Calculated properties

crystal	case	functional	remark	result
TiN(111) with a complete O monolayer at the would-be N positions and 1/3 ML of H bound to O	surface Ti atom (bonded to 3 O, and to O and 2 Cl of the adsorbate; 1.1 Å above the adsorbate-free surface's top heavy atom) beside intact adsorbed MoOCl4, at a coverage of 1.08/nm²	r2SCAN ΔSCF on r2SCAN+rVV10 geometries	its lab check passed, but had no case like this; an idealized termination; a bond of the surface opens	initial-state component of the Ti 2p3/2 binding energy shift with respect to the substrate line 0.29 eV
reaction tmm* → CH2CCH2* + CH2* on Cu(111)	tmm: trimethylenemethane	rev-vdW-DF2	the saddle has no imaginary mode on a rigid slab	length of the breaking C-C bond at the TS 2.56 angstrom; Bader charge on the adsorbate in the transition state (net) -0.79 e; zero-point energy correction to the forward activation energy -0.15 eV